DFT results

r²SCAN predicts that an O atom (bonded to 3 In; 3.60 Å from the defect) at interstitial H (charge -1; as a hydroxyl; nearest metals Ga at 2.4 Å, In at 2.7 Å, Ga at 2.7 Å, In at 2.9 Å and Ga at 3.2 Å) in InGaZnO₄ quenched into the amorphous state at 3 K ps⁻¹ (remark: such values missed their lab check; a learned potential made the glass; it may ionize in a larger cell; metals trap two of the electrons, and in HSE06 such forms are almost never as stable as charge +1) has a ¹⁷O quadrupole coupling constant (C_Q) of 5.23 MHz and an EFG asymmetry parameter η of 0.58.